r2SCAN meta-GGA run on CsCeF6 [P42/m] finished: ab-plane hole mass = 5.0 mₑ, mh* along c = 15 mₑ
r2SCAN meta-GGA run on K₆Cu₂O₅ [C2/m] finished: volume per atom = 19.2 Å³ per atom
HSE06 hybrid DFT run on RbLiUTe₃ [Cmcm] finished: calculated Eg^dir = 1.88 eV
r2SCAN meta-GGA run on Sc₂Pd₃Al₉ [C2/c] finished: elastic stiffness constant C11 = 228 GPa, elastic stiffness constant C12 = 80.4 GPa, elastic stiffness constant C13 = 62.9 GPa, elastic stiffness constant C22 = 227 GPa, elastic stiffness constant C23 = 61.2 GPa, elastic stiffness constant C33 = 207 GPa